Calculated properties

r2SCAN+U and HSE06 run on γ-cobalt orthosilicate finished: frequency of the most intense IR-active phonon = 805 cm^-1, highest infrared intensity among the vibrational modes = 3152 km/mol, sum of IR intensities = 5057 km/mol, highest LO frequency of the IR-active modes = 947 cm^-1
r2SCAN run on Sr2P7Br (P2_13, no. 198) finished: frequency of the most intense IR-active phonon = 131 cm^-1, highest infrared intensity among the vibrational modes = 403 km/mol, sum of IR intensities = 1090 km/mol, highest LO frequency of the IR-active modes = 468 cm^-1